[r2SCAN meta-GGA] tetragonal Ti₂Pd₂GaSb (I4̄2d): largest longitudinal piezoelectric stress constant = 0.06 C/m², longitudinal piezoelectric d constant maximised over direction = 0.5 pC/N, maximum shear piezoelectric charge constant = 1.6 pC/N, hydrostatic d coefficient magnitude = 0.0 pC/N, max. longitudinal piezo voltage constant g = 1.9 mV m/N, square of the maximum thickness-mode electromechanical coupling factor = 0.0 %
[r2SCAN+U and HSE06] BaLaNiNbO6 (P1): largest longitudinal piezoelectric stress constant = 1.27 C/m², longitudinal piezoelectric d constant maximised over direction = 6.7 pC/N, maximum shear piezoelectric charge constant = 10.9 pC/N, hydrostatic d coefficient magnitude = 5.1 pC/N, max. longitudinal piezo voltage constant g = 24.0 mV m/N, square of the maximum thickness-mode electromechanical coupling factor = 2.5 %
[r2SCAN+U and HSE06] monoclinic CoTiV₄O₁₂ (C2): largest longitudinal piezoelectric stress constant = 0.76 C/m², longitudinal piezoelectric d constant maximised over direction = 8.4 pC/N, maximum shear piezoelectric charge constant = 24.8 pC/N, max. longitudinal piezo voltage constant g = 41.6 mV m/N, square of the maximum thickness-mode electromechanical coupling factor = 1.6 %, maximum thickness-shear-mode (TSM) coupling coefficient k² = 2.5 %
[r2SCAN meta-GGA] rhombohedral CaMgSc₄S₈ (R3m): largest longitudinal piezoelectric stress constant = 0.46 C/m², longitudinal piezoelectric d constant maximised over direction = 9.1 pC/N, maximum shear piezoelectric charge constant = 14.7 pC/N, hydrostatic d coefficient magnitude = 0.6 pC/N, max. longitudinal piezo voltage constant g = 85.2 mV m/N, square of the maximum thickness-mode electromechanical coupling factor = 2.1 %
[r2SCAN meta-GGA] K3B3O4(OH)4·2H2O (Cmc21): largest longitudinal piezoelectric stress constant = 0.23 C/m², longitudinal piezoelectric d constant maximised over direction = 6.7 pC/N, maximum shear piezoelectric charge constant = 15.1 pC/N, max. longitudinal piezo voltage constant g = 118 mV m/N, maximum thickness-shear-mode (TSM) coupling coefficient k² = 4.9 %, largest effective transverse piezoelectric coefficient of a clamped film = 0.29 C/m²
[r2SCAN+rVV10 and r2SCAN] SrB2Se6 (Cmc21): largest longitudinal piezoelectric stress constant = 0.21 C/m², longitudinal piezoelectric d constant maximised over direction = 10.0 pC/N, maximum shear piezoelectric charge constant = 11.2 pC/N, hydrostatic d coefficient magnitude = 2.4 pC/N, max. longitudinal piezo voltage constant g = 155 mV m/N, square of the maximum thickness-mode electromechanical coupling factor = 2.1 %
[r2SCAN meta-GGA] gamma-eucryptite (LiAlSiO4) (Pc): largest longitudinal piezoelectric stress constant = 0.21 C/m², longitudinal piezoelectric d constant maximised over direction = 2.1 pC/N, maximum shear piezoelectric charge constant = 4.0 pC/N, hydrostatic d coefficient magnitude = 0.8 pC/N, max. longitudinal piezo voltage constant g = 45.1 mV m/N, square of the maximum thickness-mode electromechanical coupling factor = 0.7 %
[r2SCAN meta-GGA] NaCaIrH6 (F-43m): largest longitudinal piezoelectric stress constant = 0.08 C/m², longitudinal piezoelectric d constant maximised over direction = 1.1 pC/N, maximum shear piezoelectric charge constant = 2.0 pC/N, hydrostatic d coefficient magnitude = 0.0 pC/N, max. longitudinal piezo voltage constant g = 15.8 mV m/N, square of the maximum thickness-mode electromechanical coupling factor = 0.1 %
[r2SCAN meta-GGA] ZnTi(SO4)3 (R3c): largest longitudinal piezoelectric stress constant = 0.27 C/m², longitudinal piezoelectric d constant maximised over direction = 3.5 pC/N, maximum shear piezoelectric charge constant = 6.3 pC/N, hydrostatic d coefficient magnitude = 1.1 pC/N, max. longitudinal piezo voltage constant g = 31.0 mV m/N, square of the maximum thickness-mode electromechanical coupling factor = 0.6 %
[r2SCAN meta-GGA] triclinic Ca₂La₂MgTi₃O₁₂ (P1): largest longitudinal piezoelectric stress constant = 4.77 C/m², longitudinal piezoelectric d constant maximised over direction = 22.3 pC/N, maximum shear piezoelectric charge constant = 32.2 pC/N, hydrostatic d coefficient magnitude = 19.7 pC/N, max. longitudinal piezo voltage constant g = 35.2 mV m/N, square of the maximum thickness-mode electromechanical coupling factor = 12.4 %
[r2SCAN meta-GGA] orthorhombic Li₃AlSiO₅ (Pna2₁): largest longitudinal piezoelectric stress constant = 1.06 C/m², longitudinal piezoelectric d constant maximised over direction = 8.3 pC/N, maximum shear piezoelectric charge constant = 10.2 pC/N, hydrostatic d coefficient magnitude = 1.2 pC/N, max. longitudinal piezo voltage constant g = 117 mV m/N, square of the maximum thickness-mode electromechanical coupling factor = 10.0 %
[r2SCAN meta-GGA] 33R-silicon carbide: largest longitudinal piezoelectric stress constant = 0.06 C/m², longitudinal piezoelectric d constant maximised over direction = 0.1 pC/N, maximum shear piezoelectric charge constant = 0.1 pC/N, hydrostatic d coefficient magnitude = 0.0 pC/N, max. longitudinal piezo voltage constant g = 1.1 mV m/N, square of the maximum thickness-mode electromechanical coupling factor = 0.0 %
[r2SCAN meta-GGA] Mg2GaPN4 (Pmn21): largest longitudinal piezoelectric stress constant = 1.23 C/m², longitudinal piezoelectric d constant maximised over direction = 5.4 pC/N, maximum shear piezoelectric charge constant = 7.7 pC/N, hydrostatic d coefficient magnitude = 0.1 pC/N, max. longitudinal piezo voltage constant g = 60.0 mV m/N, square of the maximum thickness-mode electromechanical coupling factor = 5.5 %
[r2SCAN+rVV10 and PBEsol+U] monoclinic ZnMnIn₄S₈ (Cm): largest longitudinal piezoelectric stress constant = 0.44 C/m², longitudinal piezoelectric d constant maximised over direction = 7.9 pC/N, maximum shear piezoelectric charge constant = 7.5 pC/N, hydrostatic d coefficient magnitude = 7.0 pC/N, max. longitudinal piezo voltage constant g = 95.4 mV m/N, square of the maximum thickness-mode electromechanical coupling factor = 4.1 %
[r2SCAN meta-GGA] monoclinic Hf₃O₃N₂ (Cm): largest longitudinal piezoelectric stress constant = 0.66 C/m², longitudinal piezoelectric d constant maximised over direction = 2.5 pC/N, maximum shear piezoelectric charge constant = 3.1 pC/N, hydrostatic d coefficient magnitude = 1.6 pC/N, max. longitudinal piezo voltage constant g = 14.2 mV m/N, square of the maximum thickness-mode electromechanical coupling factor = 0.8 %
[r2SCAN+rVV10 and r2SCAN] rhombohedral indium monosulfide (R3m): largest longitudinal piezoelectric stress constant = 0.04 C/m², longitudinal piezoelectric d constant maximised over direction = 1.6 pC/N, maximum shear piezoelectric charge constant = 3.9 pC/N, hydrostatic d coefficient magnitude = 0.2 pC/N, max. longitudinal piezo voltage constant g = 20.3 mV m/N, square of the maximum thickness-mode electromechanical coupling factor = 0.0 %
[PBEsol+U] monoclinic MgNiP₂O₇ (C2): largest longitudinal piezoelectric stress constant = 0.27 C/m², longitudinal piezoelectric d constant maximised over direction = 3.5 pC/N, maximum shear piezoelectric charge constant = 9.5 pC/N, hydrostatic d coefficient magnitude = 0.6 pC/N, max. longitudinal piezo voltage constant g = 41.3 mV m/N, square of the maximum thickness-mode electromechanical coupling factor = 0.4 %
[r2SCAN meta-GGA] CdBeS2 (Pmc21): largest longitudinal piezoelectric stress constant = 0.23 C/m², longitudinal piezoelectric d constant maximised over direction = 2.7 pC/N, maximum shear piezoelectric charge constant = 5.4 pC/N, hydrostatic d coefficient magnitude = 0.6 pC/N, max. longitudinal piezo voltage constant g = 34.0 mV m/N, square of the maximum thickness-mode electromechanical coupling factor = 0.5 %
[r2SCAN meta-GGA] rhombohedral MgRh₂SnO₆ (R3): largest longitudinal piezoelectric stress constant = 0.53 C/m², longitudinal piezoelectric d constant maximised over direction = 3.7 pC/N, maximum shear piezoelectric charge constant = 5.4 pC/N, hydrostatic d coefficient magnitude = 0.2 pC/N, max. longitudinal piezo voltage constant g = 31.8 mV m/N, square of the maximum thickness-mode electromechanical coupling factor = 0.7 %
[r2SCAN meta-GGA] rhombohedral Bi₂MgSnO₆ (R3): largest longitudinal piezoelectric stress constant = 4.36 C/m², longitudinal piezoelectric d constant maximised over direction = 71.8 pC/N, maximum shear piezoelectric charge constant = 135 pC/N, hydrostatic d coefficient magnitude = 28.0 pC/N, max. longitudinal piezo voltage constant g = 115 mV m/N, square of the maximum thickness-mode electromechanical coupling factor = 34.6 %
[r2SCAN+U and HSE06] ZnV3O8 (Iba2): largest longitudinal piezoelectric stress constant = 0.18 C/m², longitudinal piezoelectric d constant maximised over direction = 1.7 pC/N, maximum shear piezoelectric charge constant = 3.8 pC/N, hydrostatic d coefficient magnitude = 0.6 pC/N, max. longitudinal piezo voltage constant g = 16.6 mV m/N, square of the maximum thickness-mode electromechanical coupling factor = 0.2 %
[r2SCAN meta-GGA] HgZnS2 (Pmn21): largest longitudinal piezoelectric stress constant = 0.45 C/m², longitudinal piezoelectric d constant maximised over direction = 7.1 pC/N, maximum shear piezoelectric charge constant = 13.8 pC/N, hydrostatic d coefficient magnitude = 1.3 pC/N, max. longitudinal piezo voltage constant g = 57.1 mV m/N, square of the maximum thickness-mode electromechanical coupling factor = 1.4 %
[r2SCAN meta-GGA] SrSbAsO6 (P312): largest longitudinal piezoelectric stress constant = 0.23 C/m², longitudinal piezoelectric d constant maximised over direction = 1.9 pC/N, maximum shear piezoelectric charge constant = 4.2 pC/N, hydrostatic d coefficient magnitude = 0.0 pC/N, max. longitudinal piezo voltage constant g = 20.4 mV m/N, square of the maximum thickness-mode electromechanical coupling factor = 0.2 %
[r2SCAN meta-GGA] rhombohedral BTO (R3m): largest longitudinal piezoelectric stress constant = 5.96 C/m², longitudinal piezoelectric d constant maximised over direction = 164 pC/N, maximum shear piezoelectric charge constant = 330 pC/N, hydrostatic d coefficient magnitude = 23.6 pC/N, max. longitudinal piezo voltage constant g = 122 mV m/N, square of the maximum thickness-mode electromechanical coupling factor = 44.4 %